{"formula": "trigonal LiPtTe2", "sg": "P-3m1", "xc": "r²SCAN+rVV10", "ΔHf [eV per atom]": -0.5}
{"formula": "monoclinic Fr2GeO3", "sg": "C2/m", "case": "(010)-oriented surface", "xc": "r²SCAN", "surface energy per unit area [J/m²]": 0.2}
{"formula": "tetragonal zircon BiVO4", "sg": "I4_1/amd", "case": "(100)-oriented surface", "xc": "r²SCAN", "surface energy per unit area [J/m²]": 0.4}
{"formula": "cubic CdTe2", "sg": "Pa-3", "case": "temperature: 600, carriers: holes, doping: 19", "xc": "AMSET, without screening, in r²SCAN with spin-orbit coupling", "hole mobility at 600 K (AMSET) [cm2/V·s]": 33, "S (AMSET, p = 10¹⁹ cm⁻³, T = 600 K) [μV/K]": 404, "AMSET-calculated p-type power factor maximized over carrier concentration at 600 K [μW/(cm K²)]": 25.2}
{"formula": "cubic Cs2Ba2Mg7Ga4F24", "sg": "Fd-3m", "case": "(100)-oriented surface", "xc": "r²SCAN", "surface energy per unit area [J/m²]": 0.4}
{"formula": "TiSn2O4", "sg": "P42/mbc", "case": "carriers: holes", "xc": "HSE06 with spin-orbit coupling where it matters, averaged at 300 K, over all directions", "average hole effective mass (HSE06) [m_0]": 1.34}
{"formula": "SiTe2", "sg": "I-42d", "case": "(101) surface", "xc": "r²SCAN+rVV10", "remark": "may be polar", "surface energy per unit area [J/m²]": 0.6}
{"formula": "SrBrF5", "sg": "P-1", "xc": "PBE0, of the electrons alone, at long wavelengths", "double refraction": 0.193, "refr. index": 1.462}
{"formula": "cubic Ti3PtN", "sg": "Pm-3m", "xc": "r²SCAN", "crystallographic density Dx [g/cm³]": 8.62, "E_compound − E_competing phases [meV/atom]": 18, "atomization energy per atom [eV per atom]": 6.24, "Fermi-level density of states [per eV per atom]": 0.45}
{"formula": "rhombohedral CaHf6TiCo6PtSb7As", "sg": "R3m", "xc": "r²SCAN", "compression modulus [GPa]": 120}
{"formula": "tetragonal Ca2GaON", "sg": "P4/nmm", "xc": "r²SCAN", "net magnetization [μB/atom]": 0.0}
{"formula": "orthorhombic CrHf2Ge2TaN8", "sg": "P222_1", "xc": "GGA-PBEsol", "ΔHf [eV per atom]": -0.9}
{"formula": "tetragonal CuBe2BS4", "sg": "I-42m", "case": "(103)-oriented surface", "xc": "r²SCAN", "surface energy per unit area [J/m²]": 0.8}
{"formula": "tetragonal BaMn2As2", "sg": "I4/mmm", "case": "temperature: 300", "xc": "r²SCAN", "remark": "without scattering by spins", "largest principal value of the r2SCAN BTE lattice thermal conductivity tensor at room temperature [W/(m K)]": 4.83, "isotropic average of the lattice thermal conductivity tensor at room temperature without isotopic disorder (phonon Boltzmann equation, r2SCAN meta-GGA) [W/(m K)]": 4.10, "κL along a at room temperature (BTE, r2SCAN) [W/(m K)]": 4.83, "b-axis κl at room temperature obtained by solving the BTE with the r²SCAN functional [W/(m K)]": 4.83, "κL along c at room temperature (r2SCAN-BTE) [W/(m K)]": 2.60}
{"formula": "orthorhombic Gd6Si3B", "sg": "Amm2", "xc": "r²SCAN", "volume [Å³ per atom]": 23}
{"formula": "orthorhombic Cs2WO3(TeO3)", "sg": "Pnma", "case": "(012)-oriented surface", "xc": "r²SCAN", "surface energy per unit area [J/m²]": 0.3}
{"formula": "osarsite (OsAsS)", "case": "(11-1)-oriented surface", "xc": "r²SCAN", "surface energy per unit area [J/m²]": 1.6}
{"formula": "ScTaO4", "sg": "I41/a", "xc": "r²SCANh", "calculated band gap [eV]": 4.1}
{"formula": "Ni3P", "sg": "I-4", "xc": "r²SCAN", "net magnetization [μB/atom]": 0.0}
{"formula": "orthorhombic PbCuCrS3", "sg": "Pnma", "xc": "r²SCAN+rVV10", "remark": "the magnetic order is undecided", "largest atomic magnetic moment [Bohr magnetons]": 2.75, "saturation magnetic polarisation Js [T]": 0.31, "energy change from FM to the most stable non-FM ordering [meV per magnetic atom]": -0.7}
{"formula": "cubic NaMg6InO8", "sg": "Fm-3m", "xc": "r²SCANh", "volume [Å³ per atom]": 10}
{"formula": "Ti2TaFe2NiAs3", "sg": "I-4m2", "xc": "r²SCAN", "crystallographic density Dx [g/cm³]": 8.41, "E_compound − E_competing phases [meV/atom]": 21, "atomization energy per atom [eV per atom]": 5.05}
{"formula": "Ga4SbAs3", "sg": "P-43m", "xc": "DD-RSH-CAM with spin-orbit coupling", "calculated DD-RSH-CAM minimum direct gap minus fundamental gap [eV]": 0.00}
{"formula": "triclinic In2GaAlSiTe4", "sg": "P1", "case": "temperature: 600, bands: hse06, carriers: holes, doping: 19", "xc": "r²SCAN's bands fitted to HSE06's (with spin-orbit coupling)", "Eg of the adopted band structure in HSE06 with spin-orbit interaction [eV]": 1.70}
{"formula": "monoclinic RuSbAs", "sg": "P2_1/c", "case": "temperature: 600, bands: hse06, carriers: electrons, doping: 19", "xc": "perturbation theory (r²SCAN)", "AMSET input high-frequency relative permittivity": 21.1}
{"formula": "monoclinic TbBiV2W2O12", "sg": "P2_1", "xc": "r²SCAN+U", "remark": "4f moments left out", "net magnetization [μB/atom]": 0.2}
{"formula": "BaWSiN4", "sg": "P63", "xc": "DD-r²SCANH with spin-orbit coupling", "calculated band gap [eV]": 4.4}
{"formula": "monoclinic In5As3P2", "sg": "C2", "xc": "r²SCAN+rVV10", "rigidity modulus [GPa]": 31, "tensile modulus [GPa]": 79}
{"formula": "cubic (SF3)(BF4)", "sg": "I23", "case": "(321)-oriented surface", "xc": "r²SCAN+rVV10", "surface energy per unit area [J/m²]": 0.0}
{"formula": "tetragonal Nb3Si2", "sg": "P4/mbm", "xc": "phonons alone in r²SCAN, at 300 K", "electronic mean free path ℓ at room temperature from r²SCAN, with any spin–orbit coupling correction included [nm]": 3.2, "electron-phonon resistivity ρe-ph at room temperature [uOhm cm]": 45.01}
{"formula": "InGe2Te", "sg": "P-3m1", "case": "carriers: both", "xc": "HSE06 with spin-orbit coupling where it matters, averaged at 300 K, over all directions", "average hole effective mass (HSE06) [m_0]": 0.27}
{"formula": "Lu2PtTe2", "sg": "R-3m", "xc": "HSE", "calculated band gap [eV]": 0.0}